Relaxed structures from a DFT study of these cases:
- a regular C-C bond with added H and OH near the interface of SiO2 on the polar faces of 4H-SiC (model 4)
- a regular C-C bond near the interface of SiO2 on the polar faces of 4H-SiC (model 4)

They can include metastable forms and reference structures, such as a clean host or a free molecule. Learned potentials proposed many of the starting structures, and made any amorphous part.

A periodic cell (C92H10O63Si118, charge +2), relaxed in r2SCAN:
283
Lattice="11.0972 0 0 -0.4268 11.089 0 -0.2095 -0.4619 25.8273" pbc="T T T"
C 8.884 4.12 0.64
C 10.212 9.213 0.554
C 1.644 0.392 0.707
C 9.738 1.122 0.716
C 6.713 1.916 0.688
C 0.761 3.328 0.709
C 7.175 9.963 0.679
C 4.179 10.665 0.739
C 3.769 2.574 0.827
C 5.921 4.715 0.807
C 2.946 5.534 0.777
C -0.043 6.278 0.76
C 8.046 7.031 0.786
C 5.07 7.736 0.823
C 2.181 8.56 0.762
Si 6.314 0.151 1.248
Si 8.919 10.458 1.249
Si 0.351 1.607 1.338
Si 8.452 2.372 1.29
Si 2.478 3.817 1.348
Si 10.594 4.568 1.334
Si 1.68 6.788 1.299
Si 9.77 7.519 1.303
Si 0.804 9.747 1.305
Si 3.348 0.841 1.368
Si 7.628 5.304 1.365
Si 4.645 6.006 1.355
Si 6.77 8.238 1.373
Si 5.445 3.056 1.51
Si 3.841 8.971 1.507
C 6.351 0.129 3.194
C 0.366 1.599 3.233
C 8.473 2.35 3.21
C 10.605 4.558 3.235
C 1.665 6.791 3.22
C 9.767 7.524 3.216
C 0.798 9.726 3.215
C 8.913 10.461 3.18
C 3.357 0.848 3.265
C 5.479 3.061 3.349
C 2.493 3.814 3.255
C 7.627 5.295 3.26
C 4.658 6.019 3.264
C 6.777 8.256 3.263
C 3.811 8.987 3.347
Si 9.752 1.104 3.828
Si -0.05 6.291 3.838
Si 10.186 9.239 3.839
Si 7.203 9.986 3.836
Si 1.645 0.363 3.857
Si 6.782 1.834 3.874
Si 3.761 2.575 3.901
Si 0.786 3.325 3.86
Si 8.906 4.063 3.862
Si 5.927 4.8 3.901
Si 2.934 5.543 3.856
Si 8.064 7.025 3.862
Si 5.087 7.744 3.905
Si 2.078 8.499 3.875
Si 4.231 10.728 3.885
C 9.755 1.104 5.738
C -0.054 6.284 5.742
C 10.186 9.243 5.742
C 7.201 9.985 5.745
C 1.65 0.367 5.758
C 6.782 1.839 5.773
C 3.779 2.579 5.786
C 0.791 3.321 5.757
C 8.909 4.058 5.759
C 5.929 4.802 5.786
C 2.933 5.543 5.755
C 8.059 7.022 5.76
C 5.075 7.757 5.789
C 2.075 8.502 5.769
C 4.225 10.726 5.778
Si 8.059 0.609 6.386
Si 5.074 1.353 6.402
Si 2.072 2.096 6.387
Si 10.184 2.824 6.38
Si 7.21 3.566 6.394
Si 4.214 4.31 6.382
Si 1.223 5.048 6.366
Si 9.337 5.786 6.373
Si 6.352 6.529 6.396
Si 3.36 7.265 6.386
Si 0.366 8.009 6.375
Si 8.478 8.752 6.37
Si 5.5 9.49 6.397
Si 2.511 10.229 6.383
Si 10.61 10.967 6.367
C -0.057 -0.115 8.273
C 8.058 0.608 8.292
C 5.078 1.349 8.313
C 2.082 2.105 8.293
C 10.185 2.822 8.298
C 7.212 3.567 8.302
C 4.222 4.306 8.279
C 1.224 5.045 8.268
C 9.333 5.786 8.278
C 6.341 6.534 8.29
C 3.359 7.26 8.29
C 0.366 8.01 8.283
C 8.474 8.755 8.275
C 5.495 9.492 8.316
C 2.511 10.229 8.291
Si 1.653 0.379 8.876
Si 9.754 1.094 8.915
Si 6.792 1.841 8.917
Si 3.801 2.588 8.892
Si 0.79 3.332 8.897
Si 8.92 4.065 8.916
Si 5.928 4.806 8.89
Si 2.934 5.524 8.877
Si -0.055 6.273 8.877
Si 8.047 7.025 8.878
Si 5.061 7.765 8.914
Si 2.082 8.497 8.888
Si 10.179 9.254 8.879
Si 7.207 9.983 8.925
Si 4.211 10.716 8.932
C 1.654 0.391 10.768
C 9.746 1.087 10.834
C 6.803 1.841 10.819
C 3.823 2.587 10.809
C 0.786 3.332 10.819
C 8.927 4.071 10.839
C 5.93 4.81 10.78
C 2.937 5.501 10.776
C -0.047 6.272 10.77
C 8.044 7.031 10.758
C 5.052 7.767 10.827
C 2.083 8.49 10.784
C 10.182 9.26 10.771
C 7.2 9.987 10.845
C 4.201 10.717 10.879
Si 9.764 7.52 11.325
Si 0.803 9.743 11.342
Si 3.342 0.891 11.399
Si 0.349 1.596 11.393
Si 5.551 3.088 11.41
Si 2.511 3.769 11.378
Si 7.632 5.315 11.401
Si 4.632 6.025 11.393
Si 1.667 6.747 11.366
Si 6.774 8.258 11.429
Si 6.352 0.134 11.479
Si 8.502 2.347 11.47
Si 10.624 4.588 11.475
Si 3.757 8.978 11.487
Si 8.907 10.445 11.501
C 9.772 7.518 13.149
C 1.708 6.677 13.224
C 0.833 9.762 13.193
C 0.321 1.587 13.27
C 5.714 3.134 13.306
C 2.542 3.597 13.344
C 7.634 5.34 13.293
C 4.606 6.008 13.277
C 6.775 8.249 13.329
C 6.332 0.156 13.394
C 3.289 1.041 13.389
C 8.538 2.363 13.402
C 10.641 4.623 13.519
C 3.729 8.989 13.483
C 8.905 10.409 13.557
H 4.72 2.842 13.658
C 3.182 2.4 13.832
Si 8.129 7.052 13.837
Si 1.525 0.332 13.889
Si 5.933 4.861 13.898
Si 2.94 5.471 13.916
Si 5.089 7.71 13.945
Si 9.76 1.091 14.001
Si 6.867 1.862 14.019
Si 0.714 3.257 13.982
Si 8.865 4.131 14.028
Si 0.005 6.49 13.963
Si 1.905 8.415 13.96
Si 10.332 9.092 13.962
Si 4.198 10.748 14.032
Si 7.117 9.936 14.079
C 0.379 8.02 15.177
O 3.441 2.469 15.4
O 1.401 0.369 15.53
O 5.644 4.887 15.525
O 2.811 5.356 15.535
O 8.447 6.994 15.451
O 10.004 1.236 15.642
O 6.963 1.922 15.649
O 0.922 2.952 15.628
O 8.594 4.357 15.646
O 5.361 7.484 15.555
H 4.221 2.996 15.704
O 6.731 9.854 15.697
O 4.232 10.7 15.66
H 2.593 2.857 15.792
Si 0.401 1.472 16.226
H 0.379 8.071 16.259
Si 8.463 5.753 16.506
Si 5.606 6.199 16.529
Si 5.44 10.212 16.657
Si 2.882 5.51 17.161
Si 6.728 1.855 17.252
O 7.041 6.013 17.298
O 9.793 5.725 17.399
O 5.449 2.836 17.492
O 1.428 6.105 17.53
O 4.295 6.265 17.485
O 6.273 0.359 17.595
O 0.556 1.439 17.793
O 4.849 9.185 17.77
O 3.19 4.081 17.865
O 7.987 2.091 18.238
Si -0.037 6.21 18.267
O -0.371 7.764 18.575
Si 4.463 3.405 18.659
O 10.481 10.375 19.154
Si 0.223 0.859 19.279
Si 4.572 9.597 19.34
O 3.933 -0.28 19.474
O 3.733 2.259 19.467
O 5.423 4.282 19.63
O 0.044 5.224 19.56
Si -0.029 8.944 19.636
O 1.575 8.998 19.747
O 10.104 1.782 19.822
Si 8.485 1.988 19.809
O 5.966 9.964 20
O 1.582 0.928 20.145
Si 3.202 0.95 20.217
O 2.232 6.459 20.217
O 4.016 8.337 20.191
O 7.931 3.395 20.424
Si 2.512 8.009 20.628
O 7.923 0.763 20.712
Si 1.079 5.442 20.777
Si 6.437 3.892 20.866
O 8.274 9.296 20.941
O 10.577 8.469 21.099
Si 7.063 10.339 21.089
O 1.822 4.146 21.405
O 5.786 2.596 21.568
O 8.553 6.754 21.713
O 3.647 1.081 21.771
Si 9.146 8.256 21.808
O 6.51 5.155 21.862
O 0.389 6.166 22.044
O 2.129 8.207 22.201
Si 4.576 2.161 22.53
O 6.544 10.074 22.6
Si 7.471 6.11 22.745
Si 2.454 4.371 22.909
O 3.799 3.515 22.956
Si 1.385 7.019 23.041
O 2.618 5.954 23.297
O 6.623 7.381 23.373
O 9.18 8.553 23.412
Si 6.238 8.948 23.735
O 5.216 1.536 23.884
O 8.222 5.173 23.876
O 4.632 9.036 23.944
O 7.657 2.547 24.042
O 2.965 -0.34 24.139
O 0.985 1.433 24.104
O 10.124 3.269 24.086
O 1.48 3.927 24.091
O -0.023 10.058 24.07
O 0.326 7.464 24.181
Si 10.372 8.68 24.517
Si 8.651 3.735 24.57
Si 1.467 0.006 24.675
Si 0.47 2.848 24.688
Si 6.279 2.276 24.861
Si 3.461 9.63 24.872
O 7.035 9.468 25.051
O 5.744 3.835 25.217
O 2.45 8.331 25.2
H 9.536 0.671 25.443
H 2.774 5.082 25.514
H -0.256 5.799 25.492
H 7.799 6.57 25.522
H 3.625 2.124 25.561
H 4.8 7.28 25.557

A periodic cell (C92H10O63Si118, charge +2), relaxed in r2SCAN:
283
Lattice="11.0972 0 0 -0.4268 11.089 0 -0.2095 -0.4619 25.8273" pbc="T T T"
C 8.88 4.111 0.645
C 10.208 9.203 0.559
C 1.639 0.382 0.71
C 9.732 1.112 0.719
C 6.707 1.907 0.686
C 0.756 3.318 0.711
C 7.17 9.952 0.694
C 4.174 10.657 0.74
C 3.762 2.565 0.828
C 5.915 4.706 0.807
C 2.939 5.525 0.779
C -0.05 6.269 0.764
C 8.039 7.023 0.791
C 5.064 7.728 0.825
C 2.176 8.553 0.762
Si 6.309 0.142 1.254
Si 0.345 1.597 1.342
Si 8.445 2.362 1.295
Si 10.588 4.559 1.34
Si 1.673 6.779 1.302
Si 9.762 7.51 1.309
Si 0.798 9.738 1.31
Si 8.914 10.449 1.258
Si 3.342 0.833 1.373
Si 2.472 3.808 1.353
Si 7.621 5.295 1.368
Si 4.638 5.997 1.358
Si 6.763 8.228 1.384
Si 5.438 3.047 1.512
Si 3.835 8.963 1.51
C 6.342 0.121 3.198
C 0.357 1.591 3.236
C 8.463 2.341 3.213
C 10.596 4.549 3.238
C 1.656 6.783 3.221
C 9.758 7.516 3.219
C 0.789 9.719 3.218
C 8.905 10.454 3.185
C 3.347 0.84 3.268
C 2.483 3.805 3.257
C 7.616 5.286 3.262
C 4.648 6.01 3.265
C 6.768 8.248 3.268
C 3.802 8.98 3.348
C 5.469 3.052 3.35
Si 9.743 1.096 3.834
Si -0.06 6.283 3.841
Si 10.177 9.232 3.844
Si 7.194 9.978 3.841
Si 1.635 0.356 3.862
Si 6.771 1.825 3.881
Si 3.752 2.567 3.907
Si 0.777 3.316 3.865
Si 8.896 4.054 3.866
Si 5.917 4.791 3.906
Si 2.925 5.534 3.86
Si 8.054 7.017 3.866
Si 5.078 7.736 3.909
Si 2.069 8.492 3.877
Si 4.222 10.721 3.891
C 9.743 1.096 5.742
C -0.067 6.277 5.741
C 10.174 9.238 5.745
C 7.19 9.978 5.749
C 1.638 0.362 5.761
C 6.768 1.83 5.779
C 3.766 2.572 5.791
C 0.778 3.313 5.76
C 8.895 4.05 5.76
C 5.914 4.793 5.789
C 2.922 5.536 5.757
C 8.046 7.014 5.76
C 5.065 7.75 5.788
C 2.063 8.497 5.767
C 4.214 10.72 5.783
Si 8.047 0.602 6.393
Si 5.059 1.348 6.413
Si 2.059 2.09 6.396
Si 10.17 2.818 6.385
Si 7.196 3.557 6.4
Si 4.2 4.3 6.391
Si 1.209 5.042 6.368
Si 9.324 5.778 6.374
Si 6.339 6.519 6.398
Si 3.349 7.261 6.383
Si 0.353 8.002 6.375
Si 8.466 8.744 6.372
Si 5.489 9.483 6.399
Si 2.499 10.224 6.386
Si 10.6 10.962 6.375
C -0.065 -0.119 8.283
C 8.044 0.602 8.299
C 5.057 1.346 8.33
C 2.064 2.101 8.303
C 10.167 2.817 8.297
C 7.194 3.557 8.307
C 4.202 4.296 8.291
C 1.208 5.043 8.263
C 9.316 5.778 8.276
C 6.326 6.52 8.289
C 3.347 7.262 8.277
C 0.351 8.004 8.277
C 8.461 8.745 8.276
C 5.485 9.485 8.317
C 2.499 10.227 8.291
Si 1.647 0.377 8.89
Si 9.743 1.092 8.922
Si 6.775 1.833 8.929
Si 3.774 2.582 8.924
Si 0.769 3.332 8.903
Si 8.9 4.059 8.919
Si 5.909 4.793 8.898
Si 2.917 5.531 8.872
Si -0.073 6.267 8.875
Si 8.03 7.013 8.879
Si 5.049 7.753 8.909
Si 2.067 8.494 8.878
Si 10.166 9.246 8.879
Si 7.197 9.975 8.926
Si 4.2 10.707 8.934
C 2.917 5.526 10.746
C 1.655 0.388 10.796
C 9.741 1.085 10.838
C 6.78 1.829 10.835
C 0.758 3.34 10.805
C 8.898 4.066 10.837
C 5.905 4.792 10.787
C -0.073 6.27 10.76
C 8.022 7.017 10.758
C 5.046 7.752 10.817
C 2.063 8.494 10.765
C 10.167 9.253 10.766
C 7.195 9.976 10.843
C 3.781 2.589 10.872
C 4.195 10.7 10.886
Si 1.64 6.757 11.346
Si 9.742 7.512 11.321
Si 0.785 9.735 11.343
Si 3.351 0.869 11.411
Si 0.347 1.61 11.405
Si 5.52 3.075 11.437
Si 2.459 3.832 11.411
Si 7.6 5.301 11.411
Si 4.61 6.011 11.391
Si 6.764 8.249 11.426
Si 6.35 0.111 11.481
Si 8.487 2.342 11.469
Si 10.592 4.586 11.482
Si 3.742 8.943 11.463
Si 8.902 10.442 11.499
C 9.728 7.508 13.143
C 1.647 6.747 13.194
C 0.782 9.739 13.188
C 0.342 1.605 13.272
C 5.646 3.087 13.336
C 2.354 3.901 13.285
C 7.577 5.319 13.311
C 4.588 5.981 13.284
C 6.768 8.241 13.333
C 6.341 0.099 13.409
C 8.514 2.352 13.393
C 3.719 8.866 13.433
C 3.321 0.712 13.496
C 10.573 4.625 13.507
C 8.912 10.409 13.55
H 4.654 2.836 13.666
H 3.116 3.243 13.662
Si 8.101 7.028 13.832
Si 1.454 0.283 13.904
Si 5.881 4.815 13.908
Si 2.865 5.557 13.89
Si -0.035 6.48 13.94
Si 5.093 7.65 13.914
Si 9.764 1.104 13.996
Si 6.847 1.832 13.993
Si 0.737 3.324 13.977
Si 8.835 4.129 14.026
Si 1.853 8.415 13.953
Si 10.3 9.07 13.955
Si 4.278 10.503 14.009
Si 7.156 9.918 14.088
C 3.528 1.494 14.553
C 0.338 8.007 15.178
O 1.328 0.364 15.538
O 2.825 5.49 15.527
O 8.425 6.992 15.45
O 5.379 7.476 15.539
O 9.964 1.243 15.638
O 7.011 1.907 15.636
O 3.686 2.027 15.563
O 0.83 3.005 15.608
O 5.63 4.848 15.591
O 4.26 10.433 15.637
O 8.562 4.353 15.66
O 6.816 9.878 15.738
Si 0.373 1.543 16.195
H 0.32 8.057 16.26
Si 8.464 5.758 16.505
Si 5.605 6.236 16.55
H 5.636 3.682 16.591
Si 5.487 10.145 16.667
Si 2.88 5.533 17.137
Si 6.819 1.792 17.215
O 7.039 6.016 17.311
O 5.626 3.037 17.403
O 9.787 5.74 17.409
O 6.106 0.413 17.541
O 4.302 6.281 17.509
O 1.432 6.107 17.555
O 0.516 1.48 17.766
O 5.002 9.124 17.83
O 3.222 4.115 17.881
O 8.01 1.969 18.266
Si -0.037 6.217 18.273
O -0.365 7.771 18.597
Si 4.482 3.468 18.65
Si 0.271 0.887 19.247
O -0.547 10.394 19.179
O 3.959 2.134 19.288
Si 4.622 9.559 19.372
O 3.504 10.725 19.435
O 5.453 4.29 19.634
O 0.046 5.231 19.567
Si 0.006 8.947 19.654
O 10.152 1.786 19.847
Si 8.538 1.962 19.845
O 1.61 8.965 19.767
O 1.67 1.008 20.049
O 5.968 10.05 20.049
Si 3.282 0.931 20.13
O 2.268 6.434 20.235
O 4.066 8.306 20.229
O 7.962 3.393 20.378
Si 2.549 7.982 20.651
O 7.992 0.767 20.786
Si 1.089 5.436 20.778
Si 6.484 3.892 20.865
O 8.268 9.274 20.946
O -0.503 8.491 21.118
Si 7.091 10.348 21.135
O 1.821 4.129 21.401
O 5.839 2.594 21.557
O 3.706 1.103 21.683
O 8.581 6.747 21.721
Si 9.163 8.254 21.817
O 6.548 5.154 21.851
O 0.401 6.164 22.043
O 2.155 8.186 22.219
Si 4.611 2.163 22.501
O 6.568 10.075 22.637
Si 7.494 6.111 22.753
O 3.829 3.517 22.906
Si 2.465 4.349 22.902
Si 1.393 7.004 23.054
O 2.617 5.928 23.307
O 6.628 7.375 23.367
O 9.181 8.548 23.42
Si 6.242 8.936 23.752
O 5.225 1.534 23.862
O 8.227 5.171 23.885
O 4.633 9.032 23.945
O 7.661 2.546 24.044
O 2.968 -0.337 24.137
O 0.952 1.406 24.105
O 10.133 3.284 24.087
O 1.518 3.872 24.088
O -0.007 10.029 24.069
O 0.323 7.441 24.186
Si 10.374 8.663 24.527
Si 8.656 3.731 24.58
Si 1.464 -0.008 24.679
Si 0.47 2.832 24.692
Si 6.279 2.269 24.86
Si 3.459 9.626 24.873
O 7.037 9.443 25.068
O 5.736 3.825 25.214
O 2.443 8.328 25.197
H 9.529 0.66 25.446
H 2.766 5.072 25.516
H -0.266 5.788 25.496
H 7.789 6.564 25.527
H 3.618 2.115 25.561
H 4.795 7.271 25.56

A periodic cell (C92H10O63Si118, charge +2), relaxed in r2SCAN:
283
Lattice="11.0972 0 0 -0.4268 11.089 0 -0.2095 -0.4619 25.8273" pbc="T T T"
C 8.873 4.116 0.642
C 10.2 9.209 0.558
C 1.632 0.387 0.706
C 9.725 1.117 0.715
C 6.7 1.911 0.682
C 0.749 3.323 0.708
C 7.162 9.959 0.683
C 4.166 10.661 0.736
C 3.756 2.569 0.825
C 5.909 4.71 0.806
C 2.933 5.528 0.777
C -0.056 6.273 0.76
C 8.033 7.026 0.787
C 5.057 7.731 0.82
C 2.168 8.556 0.759
Si 6.301 0.147 1.25
Si 0.338 1.602 1.339
Si 8.439 2.366 1.291
Si 10.582 4.563 1.337
Si 1.667 6.782 1.299
Si 9.756 7.513 1.305
Si 0.792 9.742 1.308
Si 8.906 10.454 1.252
Si 3.335 0.836 1.37
Si 2.466 3.811 1.351
Si 7.615 5.298 1.367
Si 4.631 6 1.356
Si 6.756 8.232 1.375
Si 5.432 3.051 1.51
Si 3.828 8.966 1.506
C 6.336 0.124 3.192
C 0.351 1.594 3.232
C 8.457 2.344 3.209
C 10.591 4.551 3.236
C 1.65 6.784 3.219
C 9.752 7.518 3.216
C 0.784 9.721 3.215
C 8.899 10.457 3.179
C 3.342 0.842 3.264
C 5.463 3.054 3.347
C 2.478 3.807 3.255
C 7.611 5.287 3.261
C 4.643 6.011 3.262
C 6.762 8.25 3.262
C 3.797 8.982 3.344
Si 9.737 1.099 3.83
Si -0.065 6.285 3.839
Si 10.171 9.233 3.838
Si 7.189 9.98 3.835
Si 1.63 0.359 3.859
Si 6.765 1.827 3.877
Si 3.746 2.568 3.905
Si 0.771 3.318 3.863
Si 8.891 4.055 3.865
Si 5.911 4.792 3.904
Si 2.92 5.536 3.858
Si 8.049 7.019 3.862
Si 5.071 7.737 3.904
Si 2.064 8.493 3.874
Si 4.216 10.722 3.886
C 9.738 1.1 5.738
C -0.071 6.277 5.741
C 10.169 9.237 5.737
C 7.186 9.979 5.74
C 1.633 0.362 5.756
C 6.764 1.831 5.775
C 3.761 2.572 5.789
C 0.775 3.315 5.76
C 8.892 4.05 5.761
C 5.909 4.792 5.787
C 2.917 5.535 5.757
C 8.041 7.013 5.756
C 5.059 7.747 5.784
C 2.059 8.495 5.764
C 4.21 10.72 5.777
Si 8.042 0.603 6.387
Si 5.054 1.348 6.409
Si 2.055 2.09 6.394
Si 10.169 2.819 6.387
Si 7.191 3.557 6.398
Si 4.195 4.299 6.391
Si 1.206 5.042 6.369
Si 9.319 5.778 6.372
Si 6.335 6.518 6.395
Si 3.343 7.258 6.384
Si 0.349 8.003 6.371
Si 8.462 8.744 6.366
Si 5.487 9.48 6.389
Si 2.494 10.223 6.38
Si 10.592 10.961 6.366
C 11.021 -0.122 8.266
C 8.04 0.603 8.293
C 5.055 1.343 8.324
C 2.061 2.099 8.301
C 10.171 2.819 8.309
C 7.192 3.558 8.305
C 4.198 4.293 8.293
C 1.206 5.041 8.271
C 9.312 5.777 8.274
C 6.322 6.517 8.286
C 3.341 7.254 8.288
C 0.347 8.004 8.274
C 8.456 8.743 8.268
C 5.485 9.476 8.296
C 2.494 10.223 8.279
Si 1.633 0.369 8.877
Si 9.739 1.088 8.919
Si 6.772 1.832 8.924
Si 3.772 2.575 8.923
Si 0.778 3.331 8.911
Si 8.897 4.059 8.919
Si 5.906 4.792 8.897
Si 2.915 5.521 8.881
Si -0.078 6.271 8.871
Si 8.026 7.014 8.875
Si 5.047 7.753 8.905
Si 2.062 8.497 8.879
Si 10.16 9.247 8.872
Si 7.191 9.973 8.915
Si 4.202 10.695 8.919
C 1.634 0.379 10.752
C 9.737 1.085 10.835
C 6.781 1.831 10.826
C 0.775 3.341 10.848
C 8.898 4.067 10.839
C 5.9 4.79 10.79
C 2.914 5.508 10.788
C -0.077 6.273 10.758
C 8.017 7.017 10.755
C 5.041 7.747 10.815
C 2.058 8.494 10.768
C 10.158 9.252 10.758
C 7.188 9.976 10.829
C 4.204 10.679 10.827
C 3.784 2.561 10.872
Si 1.63 6.764 11.343
Si 9.733 7.519 11.317
Si 0.773 9.746 11.345
Si 3.338 0.804 11.419
Si 0.348 1.592 11.404
Si 5.521 3.068 11.434
Si 2.497 3.791 11.398
Si 7.596 5.304 11.408
Si 4.617 6.017 11.396
Si 6.758 8.254 11.418
Si 6.335 0.111 11.466
Si 8.486 2.339 11.47
Si 10.587 4.598 11.477
Si 3.743 8.953 11.463
Si 8.889 10.439 11.491
C 9.718 7.526 13.138
C 1.624 6.766 13.192
C 0.759 9.781 13.194
C 3.303 0.669 13.301
C 0.335 1.613 13.273
C 5.651 3.099 13.332
C 7.563 5.334 13.31
C 4.583 6.004 13.292
C 6.759 8.255 13.323
C 6.321 0.121 13.385
C 8.522 2.355 13.403
C 2.381 3.881 13.448
C 3.72 8.897 13.449
C 10.55 4.663 13.49
C 8.885 10.407 13.528
H 3.629 1.63 13.648
H 4.697 2.738 13.665
Si 8.091 7.049 13.826
Si 1.587 0.35 13.882
Si 5.873 4.827 13.916
Si 2.88 5.707 13.936
Si 5.087 7.697 13.917
Si 1.844 8.468 13.945
Si 10.29 9.103 13.939
Si 9.763 1.074 13.99
Si 6.844 1.834 13.984
Si 0.572 3.305 14.006
Si 8.809 4.138 14.023
Si -0.056 6.518 13.952
Si 4.178 10.627 13.969
Si 7.112 9.945 14.07
C 2.989 3.286 14.472
C 0.328 8.037 15.174
O 8.421 7.008 15.444
O 1.443 0.476 15.526
O 3.409 2.866 15.459
O 5.383 7.498 15.537
O 9.977 1.124 15.636
O 6.991 1.935 15.631
O 0.639 3.044 15.63
O 5.62 4.881 15.6
O 2.818 5.645 15.562
O 4.199 10.593 15.612
O 8.56 4.369 15.657
O 6.743 9.91 15.713
Si 0.365 1.512 16.194
H 0.313 8.094 16.256
Si 8.471 5.777 16.5
H 5.599 3.707 16.593
Si 5.62 6.274 16.556
Si 5.406 10.218 16.627
Si 6.791 1.822 17.209
Si 2.889 5.64 17.189
O 7.051 6.036 17.314
O 5.575 3.053 17.394
O 9.802 5.758 17.391
O 4.332 6.345 17.538
O 6.091 0.444 17.552
O 1.433 6.201 17.584
O 0.501 1.47 17.767
O 4.905 9.186 17.779
O 3.204 4.206 17.909
O 7.983 2.019 18.257
Si -0.049 6.252 18.286
O -0.419 7.79 18.629
Si 4.454 3.507 18.656
O 10.519 10.41 19.197
Si 0.244 0.9 19.253
O 3.897 2.185 19.289
Si 4.591 9.592 19.341
O 3.916 -0.319 19.459
O 5.448 4.31 19.63
O 0.05 5.242 19.56
Si -0.021 8.968 19.674
O 10.124 1.804 19.84
Si 8.511 1.979 19.835
O 1.586 8.976 19.758
O 5.967 10.029 19.999
O 1.636 1.027 20.065
Si 3.248 0.971 20.141
O 2.269 6.449 20.234
O 4.044 8.334 20.2
O 7.949 3.408 20.388
Si 2.536 8.004 20.641
O 7.955 0.773 20.758
Si 1.091 5.449 20.774
Si 6.471 3.91 20.867
O 8.259 9.287 20.942
O -0.51 8.522 21.147
Si 7.067 10.348 21.106
O 1.823 4.146 21.402
O 5.818 2.613 21.553
O 3.671 1.148 21.693
O 8.575 6.763 21.726
Si 9.149 8.274 21.826
O 6.537 5.171 21.852
O 0.396 6.18 22.033
O 2.147 8.205 22.211
Si 4.595 2.191 22.508
O 6.534 10.075 22.607
Si 7.487 6.124 22.754
O 3.827 3.55 22.922
Si 2.457 4.371 22.907
Si 1.382 7.026 23.047
O 2.604 5.951 23.311
O 6.619 7.385 23.369
O 9.158 8.568 23.429
Si 6.227 8.948 23.741
O 5.214 1.548 23.86
O 8.221 5.177 23.882
O 4.619 9.034 23.94
O 7.653 2.553 24.04
O 2.958 -0.333 24.132
O 0.953 1.419 24.101
O 10.124 3.287 24.084
O 1.504 3.889 24.086
O -0.022 10.044 24.068
O 0.306 7.457 24.175
Si 10.36 8.678 24.527
Si 8.649 3.737 24.576
Si 1.457 0.001 24.676
Si 0.464 2.841 24.689
Si 6.273 2.276 24.858
Si 3.448 9.63 24.87
O 7.02 9.468 25.055
O 5.734 3.833 25.213
O 2.431 8.333 25.192
H 9.523 0.666 25.442
H 2.76 5.075 25.514
H -0.271 5.792 25.492
H 7.785 6.564 25.524
H 3.611 2.119 25.559
H 4.786 7.273 25.554
